Simulation summary

AlFe8Nb3 (space group P3m1, No. 156) | DFT-r2SCAN (remark: the magnetic order is undecided) | maximum local moment m_max 2.53 μB | spontaneous magnetization 1.17 T | absolute DOS spin polarization at EF 29 % | E(lowest non-FM order) − E(FM) 2 meV per magnetic atom
Fe5Cu2Li5O12 (space group C2, No. 5) | r2SCAN+U+rVV10 | maximum local moment m_max 3.97 μB | spontaneous magnetization 0.00 T | E(lowest non-FM order) − E(FM) -57 meV per magnetic atom
CdAgTi4C2 (space group P-6m2, No. 187) | DFT-r2SCAN (remark: the magnetic order is undecided) | maximum local moment m_max 0.11 μB | spontaneous magnetization 0.06 T | absolute DOS spin polarization at EF 19 %
NaMoO3 (space group Pm-3m) | DFT-r2SCAN (remark: the magnetic order is undecided) | maximum local moment m_max 0.09 μB | spontaneous magnetization 0.03 T | absolute DOS spin polarization at EF 5 % | E(lowest non-FM order) − E(FM) 1 meV per magnetic atom
Au3Zr5 (space group P4/mmm, No. 123) | DFT-r2SCAN (remark: the magnetic order is undecided) | maximum local moment m_max 0.61 μB | spontaneous magnetization 0.09 T | absolute DOS spin polarization at EF 1 % | E(lowest non-FM order) − E(FM) -4 meV per magnetic atom
GdCo3Ga2 (space group P6/mmm) | DFT-r2SCAN (remark: the magnetic order is undecided) | maximum local moment m_max 7.22 μB | spontaneous magnetization 0.51 T | absolute DOS spin polarization at EF 31 % | E(lowest non-FM order) − E(FM) -42 meV per magnetic atom
U2RuGa8 (space group P4/mmm) | DFT-r2SCAN | maximum local moment m_max 2.21 μB | spontaneous magnetization 0.00 T | absolute DOS spin polarization at EF 0.00 % | E(lowest non-FM order) − E(FM) -117 meV per magnetic atom
InAgTi4 (space group P4/mmm, No. 123) | DFT-r2SCAN (remark: the magnetic order is undecided) | maximum local moment m_max 0.08 μB | spontaneous magnetization 0.01 T | absolute DOS spin polarization at EF 21 % | E(lowest non-FM order) − E(FM) 0.0 meV per magnetic atom
Mn2LaRaO6 (space group P4/mmm, No. 123) | r2SCAN+U | maximum local moment m_max 3.16 μB | spontaneous magnetization 0.66 T | absolute DOS spin polarization at EF 100 % | E(lowest non-FM order) − E(FM) 38 meV per magnetic atom
CaCr4C4 (space group I4/m) | DFT-r2SCAN | maximum local moment m_max 0.73 μB | spontaneous magnetization 0.36 T | absolute DOS spin polarization at EF 13 % | E(lowest non-FM order) − E(FM) 8 meV per magnetic atom
V2FeAgO7 (space group P-1, No. 2) | DFT-r2SCAN | maximum local moment m_max 3.85 μB | spontaneous magnetization 0.00 T | E(lowest non-FM order) − E(FM) -12 meV per magnetic atom
Sc5Te3 (space group P63/mcm) | r2SCAN+rVV10 (remark: the magnetic order is undecided) | maximum local moment m_max 0.20 μB | spontaneous magnetization 0.00 T | absolute DOS spin polarization at EF 0.00 % | E(lowest non-FM order) − E(FM) -5 meV per magnetic atom
Ta3Ti (space group Fm-3m, No. 225) | DFT-r2SCAN | maximum local moment m_max 0.74 μB | spontaneous magnetization 0.19 T | absolute DOS spin polarization at EF 3 % | E(lowest non-FM order) − E(FM) 30 meV per magnetic atom
Pd2Ac5O12 (space group C2/m, No. 12) | DFT-r2SCAN | maximum local moment m_max 0.13 μB
NH4Cu4P4O12F4Cl (space group P4/nmm, No. 129) | r2SCAN+U+rVV10 | maximum local moment m_max 0.75 μB | spontaneous magnetization 0.00 T | E(lowest non-FM order) − E(FM) -5 meV per magnetic atom
Zn3Fe2 (space group I4/mmm, No. 139) | r2SCAN+rVV10 | maximum local moment m_max 2.75 μB | spontaneous magnetization 0.94 T | absolute DOS spin polarization at EF 41 % | E(lowest non-FM order) − E(FM) 21 meV per magnetic atom
MoCr3O6 (space group R3, No. 146) | r2SCAN+U | maximum local moment m_max 2.47 μB | spontaneous magnetization 0.00 T | E(lowest non-FM order) − E(FM) -86 meV per magnetic atom
V2GdO4 (space group Pnma, No. 62) | DFT-HSE06 | maximum local moment m_max 6.85 μB | spontaneous magnetization 0.00 T | E(lowest non-FM order) − E(FM) -51 meV per magnetic atom
TaCuO3F (space group P-1, No. 2) | r2SCAN+U | maximum local moment m_max 0.75 μB | spontaneous magnetization 0.00 T | E(lowest non-FM order) − E(FM) -4 meV per magnetic atom
ZnZr2As (space group P4/nmm, No. 129) | DFT-r2SCAN (remark: the magnetic order is undecided) | maximum local moment m_max 0.08 μB | spontaneous magnetization 0.03 T | absolute DOS spin polarization at EF 6 % | E(lowest non-FM order) − E(FM) 1 meV per magnetic atom
Ba8La (space group I4/mmm) | DFT-r2SCAN | maximum local moment m_max 0.63 μB | spontaneous magnetization 0.02 T | absolute DOS spin polarization at EF 57 % | E(lowest non-FM order) − E(FM) 9 meV per magnetic atom
Hf3Fe8Ga (space group P3m1) | DFT-r2SCAN | maximum local moment m_max 2.50 μB | spontaneous magnetization 1.06 T | absolute DOS spin polarization at EF 23 % | E(lowest non-FM order) − E(FM) 7 meV per magnetic atom
AlCo3Mn2 (space group P-3m1, No. 164) | DFT-r2SCAN (remark: the magnetic order is undecided) | maximum local moment m_max 2.91 μB | spontaneous magnetization 1.37 T | absolute DOS spin polarization at EF 86 % | E(lowest non-FM order) − E(FM) 1 meV per magnetic atom
MnBaTeO6 (space group P312, No. 149) | DFT-r2SCAN (remark: the magnetic order is undecided) | maximum local moment m_max 2.52 μB | spontaneous magnetization 0.27 T